Calculated properties

According to r²SCAN, triclinic La<sub>3</sub>TaO<sub>7</sub> (P-1, no. 2) has a hydrostatic bulk modulus of 146 GPa.
At the r²SCAN+rVV10 level, monoclinic K2Tb2US6 (C2/m, no. 12) (remark: 4f levels left out) shows an energy above hull of 21 meV/atom, a density of 4.44 g/cm³, a net moment without 4f moments of 0.00 μB per formula unit and a formation energy with spin-orbit coupling of -2.059 eV/atom.
At the r²SCAN level, cubic CsPm<sub>3</sub>F<sub>10</sub> (Fm-3m, no. 225) shows a mean electron effective mass of 1.90 electron masses.
According to r²SCAN, tetragonal MgCrIr2 (P4/mmm, no. 123) (remark: metallic, and in good metals electrons carry most of the heat) has a bulk over shear modulus of 1.77, a longitudinal sound speed of 5.01 km/s, a transverse sound speed of 2.84 km/s, a mean sound speed of 3.16 km/s, a Debye temperature of 389 K and a minimum lattice thermal conductivity of 1.0 W/(m K).
According to r²SCAN+U, rhombohedral GdMn<sub>3</sub>V<sub>4</sub>O<sub>12</sub> (R-3, no. 148) has an effective density of valence states at 300 K of 8.7e+20 per cm³, a distance to the next valence band of its spin of 0.00 eV and a distance to the valence top of the other spin of 2.50 eV.
According to r²SCAN+U shifted to the HSE06 gap, triclinic Ba<sub>2</sub>CmMoO<sub>6</sub> (P-1, no. 2) has a refractive index at 589 nm (at 40° from b) of 2.44, a refractive index at 589 nm (at 52° from c) of 2.45 and a refractive index at 589 nm (at 37° from a) of 2.71.
According to r²SCAN, Hf3Fe2In (P4/mmm) has a states at Fermi level with spin-orbit coupling of 0.54 per eV per atom.
At the r²SCAN level, NiPd6Cu5 (Cmmm) shows a net magnetic moment of 0.15 μB per atom.
At the r²SCAN+rVV10 level, monoclinic Na<sub>4</sub>BaSi<sub>2</sub>Se<sub>6</sub> (C2, no. 5) shows a bulk modulus of 28 GPa.
At the r²SCAN shifted to the HSE06 gap+SOC level, defect chalcopyrite ZnGa2Te4 (I-4) shows a refractive index at long wavelengths of 2.99, an electronic permittivity of 8.91, a refractive index at 589 nm of 3.56, a birefringence at long wavelengths of 0.001, a birefringence at 589 nm of 0.037 and an onset of direct absorption at 1 per μm of 1.91 eV.
At the r²SCAN level, tetragonal ordered LaGa<sub>1.5</sub>Al<sub>2.5</sub> (P-4m2, no. 115) shows a field gradient Vzz (La) of 4.16 ×10²¹ V/m², a field gradient's asymmetry (La) of 0.18, a quadrupole coupling size (La) of 20.7 MHz and a highest NQR line (La) of 4.43 MHz.
At the r²SCAN level, orthorhombic Ta<sub>2</sub>Ni (Fmmm, no. 69) shows a quadrupole coupling size (Ni) of 12.4 MHz and a highest NQR line (Ni) of 6.32 MHz.
At the r²SCAN level, tetragonal Sc<sub>3</sub>ZrPt<sub>12</sub> (P4/mmm, no. 123) shows a states at the Fermi level per eV per atom of its element (Sc 3d) of 0.14, a states at the Fermi level per eV per atom of its element (Zr 4d) of 0.14 and a states at the Fermi level per eV per atom of its element (Pt 5d) of 0.65.
According to r²SCAN, orthorhombic ScNiSi<sub>2</sub> (Immm, no. 71) has a nearest neighbours (Ni–Si) of 2.23 Å, a nearest neighbours (Sc–Si) of 2.73 Å and a nearest neighbours (Sc–Ni) of 2.92 Å.
At the r²SCAN+U level, triclinic Mg(VO)<sub>4</sub>(PO<sub>4</sub>)<sub>4</sub> (P1, no. 1) shows a field gradient Vzz (Mg) of 1.00 ×10²¹ V/m², a field gradient's asymmetry (Mg) of 0.88, a quadrupole coupling size (Mg) of 4.80 MHz and a highest NQR line (Mg) of 1.29 MHz.
According to r²SCAN+rVV10, triclinic YHgTe<sub>2</sub> (P-1, no. 2) has an electrons per atom (filled shells, Y 4d) of 1.9, an electrons per atom (filled shells, Hg 5d) of 9.9, a band centre from the valence band top (filled shells, Hg 5d) of -6.57 eV, an electrons per atom (filled shells, Te 5s) of 1.8, a band centre from the valence band top (filled shells, Te 5s) of -10.71 eV and an electrons per atom (filled shells, Te 5p) of 4.7.